Computed values

Compound, Space group, Case, Theory, Calculated largest eigenvalue gap in the neighborhood of the Fermi level [eV], Calculated E_gap (HOMO-LUMO) [eV]
Ga3PSb2, R3, "In substituting for Ga (site 3 of 4), 1 in 24", PBEsol0+SOC, 0.657, 0.657